Simulation summary

crystal; system; theory; remark; ¹⁷O QCC (C_Q) [MHz]
low-density non-crystalline InGaZnO4 (mass density 5.53 g/cm³); "O atom (bonded to 1 In, 1 Ga and 2 Zn; 3.76 Å from the defect) at an O vacancy (charge 0; the missing O was bonded to 1 Ga and 2 Zn; nearest metals Ga at 1.4 Å, Zn at 1.8 Å, Ga at 2.9 Å, Zn at 3.1 Å and Ga at 3.8 Å)"; LAK on r²SCAN geometries; "such values missed their lab check; a learned potential made the glass"; 2.00